DFT results

compound  symmetry  system  functional  remark  result
N at the coincidence interface of Rh(111) with N-terminated WC-type TaN(0001)  -  solute coverage 1 atom per 1.00 nm², 16:13 coincidence cell, 13.9° rotation, TaN strained 1.5% and 1.5%  DFT (PBEsol)  not checked against measurements; an idealized interface, with no sites tried inside the TaN  solute binding energy at the most stable site relative to an interstitial site in bulk Rh, negative if bound -0.46 eV
an extra La atom in amorphous WO3  -  charge +3, mean over cells' lowest sites  r2SCAN meta-GGA  a learned potential made the glass  La Bader charge 2.34 e; total magnetic moment 0.0 μB
aqueous species Ce(C₇H₃NO₄)(H₂O)₆⁺  -  capped square antiprismatic, doublet, ligand bound by 2 carboxyl O and 1 ring N; ligand, in any protonation state: dipicolinate  B3LYP-D4/C-PCM with no outer waters  -  O–H distance for the bond involving the most positive hydrogen atom 0.970 Å; zero-point vibrational energy (ZPVE) 619.7 kJ/mol; coordination number of Ce 9
MoO₂Cl₂ on an initially clean (110) surface of InAs  -  associative (non-dissociative) adsorption at 0.64 nm⁻²  rev-vdW-DF2//r2SCAN+rVV10  the same calculation in r2SCAN+rVV10 missed its lab check  energy of adsorption, negative when adsorption is favorable -1.16 eV
HCHO(ads) → CH₂(ads) + O(ads) on Ir(111) at a CO precoverage of 7.8 nm⁻²  -  in-plane cell area 1.03 nm²  RPBE//rev-vdW-DF2  the layer rearranges into a higher form than its reference, and a lower one may exist  reverse activation barrier from the separately adsorbed products 0.91 eV; apparent activation energy relative to the gas-phase reactant 1.61 eV; ΔETS relative to the clean surface (gas-phase reference for both) 0.89 eV
tantalum carbide TaC  Fm-3m  vanadium incorporated on the tantalum sublattice, element-rich limits at μi = μi(pure element) or where a vacancy formation energy reaches zero, other compounds neglected  optB86b-vdW on r2SCAN geometries  not checked against measurements  heat of solution of bulk vanadium at the Ta-rich limit -0.29 eV; heat of solution of bulk vanadium at the C-rich limit -0.89 eV
the product complex of the gas-phase ligand exchange HfF4 + GeH4 → HfHF3 + GeH3F  -  singlet  PBE0-D3(BJ)//ωB97X-D3(BJ)  not checked against measurements  enthalpy change from the free reactants at 298 K 106.6 kJ/mol
I migration from adsorbed ZrI₄ to adsorbed Al(CH₃CH(CH₂)CH₃)2 to give Al(CH₃CH(CH₂)CH₃)2I* + ZrI₃* on Al-terminated D023-ZrAl₃(110)  -  -  optB88-vdW//rev-vdW-DF2  the same calculation in rev-vdW-DF2 missed its lab check; close to its periodic image, so may depend on the cell's size  activation barrier from reactants adsorbed at infinite separation 0.52 eV
a-In-Zn-O (cation ratio In:Zn = 1:3)  -  O atom (neighbours Zn at 1.89 Å (which has 4 O), Zn at 1.94 Å (3 O), In at 2.08 Å (5 O); 2.73 Å from the defect) at an O vacancy with one H 3.0 Å away (charge -1; as H on metal; the missing O was bonded to 1 In and 3 Zn; the metals nearest to the vacant site are Zn at 1.4 Å, Zn at 1.5 Å, In at 2.1 Å, Zn at 2.5 Å and Zn at 3.2 Å)  r2SCAN meta-GGA  not checked against measurements; a learned potential made the glass; it may ionize in a larger cell; metals trap two of the electrons, and in HSE06 such forms are almost never as stable as charge +1; without the cell's charged background, about 0.2 eV higher per unit of positive charge; with the core hole its sign may differ  O 1s BE shift (initial state only) vs. mean O BE of the defect-free film -0.85 eV; change in the atom's initial-state O 1s binding energy on introducing the defect -1.14 eV
aqueous conversion of [Hg(C3H3O4)(H2O)4]⁺ (distorted trigonal bipyramidal, singlet, ligand bound by 1 carboxyl O, protonated at carboxyl O) to [Hg(C3H3O4)(H2O)3]⁺ (tetrahedral, singlet, ligand bound by 1 carboxyl O, protonated at carboxyl O)  -  balanced by liquid water; ligand, in any protonation state: malonate  r2SCAN-D4/SMD//B3LYP-D4 with no outer waters  not checked against measurements  standard Gibbs free energy change at 25 °C 5.3 kJ/mol
zirconium silicide ZrSi₂  Cmcm  vacancy-mediated titanium diffusion, replacing Zr, paired with a vacancy on the Zr sublattice, axis lengths c < a < b  r2SCAN meta-GGA  this method missed its lab check  activation energy of diffusion at a fixed vacancy concentration 4.81 eV
the product complex of the gas-phase silylation Ir(acac)3 + SiH4 → Ir(SiH3)(acac)2 + Hacac  -  singlet; Hacac: acetylacetone (enol), acac: acetylacetonate  ωB97X-D3(BJ)  -  distance between the Ir and O atoms whose bond is broken in the reaction 5.01 Å; iridium-oxygen bond order from Mayer analysis for the bond that the reaction breaks 0.00; distance between the H and Si atoms whose bond is broken in the reaction 4.16 Å; hydrogen-silicon bond order from Mayer analysis for the bond that the reaction breaks 0.00; Ir–Si separation for the bond created by the reaction 2.26 Å; Ir-Si Mayer bond order (bond formed by the reaction) 1.21
a-In-Ga-O (cation ratio In:Ga = 1:2)  -  O atom (bonded to 3 Ga at 1.85 to 1.91 Å), melt-quench model no. 8, without defects  r2SCAN with semicore states  such values missed their lab check; a learned potential made the glass  NQCC C_Q for ¹⁷O 6.10 MHz
symmetric Σ5 [001] tilt grain boundary on the (210) plane of CsCl-type NiAl containing W in place of Al  -  boundary loaded with 1.36 solute atoms per nm²  RPBE  not checked against measurements  segregation energy at the most favorable site relative to the corresponding bulk NiAl site, negative if segregating -0.75 eV
Ge  -  Ga_Ge-V_Ge associate, at the measured lattice, charge 0, spin 1/2, about Cs symmetry, nucleus: Ge with 4 Ge at 2.45 to 2.46 Å, 6.29 Å from the atom with the most spin, mean of 2 alike  DD-PBE0 on HSE06 geometries  sensitive to the k-mesh; rough, as it's sensitive to the k-mesh; the isotropic part lacks core polarization  isotropic hyperfine coupling A_iso of the ⁷³Ge nucleus -6.97 MHz; ⁷³Ge axial hyperfine parameter b (defined by A∥ = a + 2b) -0.88 MHz
amorphous InGaZnO_x (In/Ga/Zn molar ratio 3/2/1)  -  O atom (bonded to 3 In; 2.91 Å from the defect) at an O vacancy holding one H (charge -1; as H on metal; the missing O was bonded to 2 In, 1 Ga and 1 Zn; nearest metals Ga at 1.9 Å, Zn at 2.1 Å, In at 2.2 Å, In at 2.4 Å and In at 3.6 Å)  LAK on r2SCAN geometries  such values missed their lab check; a learned potential made the glass; it may ionize in a larger cell; metals trap two of the electrons, and in HSE06 such forms are almost never as stable as charge +1  NQCC C_Q for ¹⁷O 4.94 MHz
monoclinic ZrO₂  -  Ca_Zr-N_O associate, most stable geometry for each charge state  r2SCAN meta-GGA  the supercell may bias an open shell's anisotropy; not checked against measurements  strain derivative of the defect formation energy, dE_f/dε, for biaxial tension in the (001) plane, q = +1, EF at the VBM -139 meV/%; first derivative of the defect formation energy with respect to tensile strain, [100] uniaxial stress, q = +1, Fermi level pinned at the top of the valence band -78 meV/%
4H-SiC  P63mc  Mg on Si's site next to Si on C's site, 4H polytype, charge +1, spin 1/2, on the hexagonal site of Si and the quasi-cubic site of C, about Cs symmetry, nucleus: C with 4 Si at 1.88 to 1.90 Å, 3.24 Å from the atom with the most spin, mean of 2 alike  HSE06 hybrid DFT  this charge is never the stable one  ¹³C Fermi contact term a 22.4 MHz; b(¹³C) (where A∥ = a + 2b) 6.31 MHz; N↑ − N↓ in the atom's Voronoi cell 0.061 electrons; s-projected spin magnetization within the atom's PAW sphere 0.004 electrons; net p-electron spin within the atom's projector augmented-wave sphere 0.033 electrons
a-Ga-Zn-O (cation ratio Ga:Zn = 5:1)  -  Ga atom (bonded to 5 O; 3.51 Å from the defect) at an O vacancy (charge 0; the missing O was bonded to 3 Ga; nearest metals Ga at 1.5 Å, Ga at 1.6 Å, Ga at 2.3 Å, Ga at 3.4 Å and Ga at 3.4 Å)  r2SCAN meta-GGA  such values missed their lab check; a learned potential made the glass  nuclear quadrupole coupling constant C_Q of ⁷¹Ga 12.8 MHz; quadrupolar asymmetry parameter ηQ 0.58
amorphous In2O3  -  In atom (bonded to 5 O; to 6 O without the defect; 2.18 Å from the defect) at an O vacancy (charge 0; the missing O was bonded to 4 In; nearest metals In at 1.8 Å, In at 1.9 Å, In at 2.2 Å, In at 2.9 Å and In at 3.5 Å)  r2SCAN meta-GGA  not checked against measurements; a learned potential made the glass; it may ionize in a larger cell; with the core hole its sign may differ  In 1s BE shift (initial state only) vs. mean In BE of the defect-free film 0.61 eV; change in the atom's initial-state In 1s binding energy on introducing the defect 0.36 eV
wurtzite GaN  P63mc  Mg on Ga's site next to P on N's site, charge 0, spin 1/2, about C3v symmetry, nucleus: N with 3 Ga at 1.91 to 1.93 Å and 1 Mg at 1.99 Å, 3.28 Å from the atom with the most spin, mean of 3 alike  r2SCAN on HSE06 geometries  in a test radical the isotropic part was over 25% off the all-electron value  a_iso(¹⁴N) 7.20 MHz; dipolar hyperfine coupling T of ¹⁴N (A∥ = A_iso + 2T) 3.63 MHz
otherwise clean Si(111)-2×2 with adatoms  -  band of the Si-H stretch of SiH bonded to four Si (one mode per cell) at the reacting site before the step H* + H* → H2(g) (at an adatom and the nearest rest atom (Si-H and Ge-H)), 1.5 nm² cell  rev-vdW-DF2  -  mean bond distance of the stretching bonds 1.510 Å
a single Rh adatom at an A step (with a square microfacet) of Au(111)  -  -  DFT (PBEsol)  the adatom is metastable, as it's lower once it enters or rearranges the surface  step-foot site energy referenced to the terrace -1.209 eV
HCOOH* → COOH* + H* on Ru(0001) with 3.1 Me-amd per nm²  -  1.59 nm² cell, Me-amd: N,N'-dimethylacetamidinate  optB88-vdW//rev-vdW-DF2  the same calculation in rev-vdW-DF2 missed its lab check on clean surfaces' barriers  activation energy from the adsorbed reactant 0.49 eV; reverse activation barrier from the separately adsorbed products 1.22 eV